Task: estimate the r²SCAN-D4//ωB97X-D3(BJ) result for the gas-phase ion-pair formation e⁻ + MeNHNH2 → NHMe⁺ (rearranged) + NH2⁻ + e⁻ (parent molecule: methylhydrazine) (remark: not checked against measurements).
Answer: thermochemical threshold energy at 0 K 8.03 eV

Task: estimate the PBE0-D3(BJ)//ωB97X-D3(BJ) result for the reaction PbOF(g) + e⁻ → PbF⁻(g) + O(g) (remark: not checked against measurements).
Answer: thermochemical threshold energy at 0 K 1.69 eV

Q: What does PBE0-D3(BJ)//ωB97X-D3(BJ) give for the gas-phase ion-pair formation e⁻ + IrCp(CO)(NCMe) → IrCp(CO)⁻ + MeCN⁺ + e⁻ (NCMe: acetonitrile) (remark: not checked against measurements)?
A: The thermochemical threshold energy at 0 K is 11.95 eV.

Task: estimate the r²SCAN-D4//ωB97X-D3(BJ) result for the gas-phase dissociative electron attachment e⁻ + WMe6 → WMe5⁻ + CH3 (remark: not checked against measurements).
Answer: thermochemical threshold energy at 0 K 0.66 eV

Task: estimate the PBE0-D3(BJ)//ωB97X-D3(BJ) result for the gas-phase dissociative electron attachment e⁻ + CrCl3 → CrCl2 + Cl⁻ (remark: not checked against measurements).
Answer: thermochemical threshold energy at 0 K -0.57 eV

Task: estimate the ωB97M-V//ωB97X-D3(BJ) result for e + HfBr → Hf+ + Br- + e (ion-pair production, gas phase) (remark: not checked against measurements; includes a large, rough spin-orbit shift; spin-contaminated; an atom's spin-orbit lowering may be too small).
Answer: thermochemical threshold energy at 0 K 7.49 eV

Q: What does PBE0-D3(BJ)//ωB97X-D3(BJ) give for the gas-phase electron-impact dissociative ionization e + OsH3 → OsH2⁺ + H + 2e (remark: not checked against measurements)?
A: The thermochemical threshold energy at 0 K is 11.25 eV.

Q: What does B2GP-PLYP-D3(BJ)//ωB97X-D3(BJ) give for the gas-phase ion-pair formation e⁻ + GaMe2Cl → GaMeCl⁺ + CH3⁻ + e⁻ (remark: not checked against measurements)?
A: The thermochemical threshold energy at 0 K is 10.14 eV.

Task: estimate the B2GP-PLYP-D3(BJ)//ωB97X-D3(BJ) result for the gas-phase dissociative electron attachment e⁻ + SnMeBr → SnMe + Br⁻ (remark: not checked against measurements).
Answer: thermochemical threshold energy at 0 K 0.23 eV

Q: What does ωB97M-V//ωB97X-D3(BJ) give for the gas-phase ion-pair formation e⁻ + Ta(NEt)H3 → TaH3⁻ + NEt⁺ (rearranged) + e⁻ (remark: not checked against measurements; unsure, as CCSD(T) disagrees)?
A: The thermochemical threshold energy at 0 K is 12.47 eV.

Task: estimate the CCSD(T)//ωB97X-D3(BJ) result for the gas-phase dissociative ionization e⁻ + SeH(tBu) → Se(tBu)⁺ + H + 2 e⁻ (remark: not checked against measurements).
Answer: thermochemical threshold energy at 0 K 11.66 eV

Task: estimate the CCSD(T)//ωB97X-D3(BJ) result for the gas-phase ion-pair formation e⁻ + Si(allyl)Me3 → SiMe3⁺ + allyl⁻ + e⁻ (remark: not checked against measurements).
Answer: thermochemical threshold energy at 0 K 9.09 eV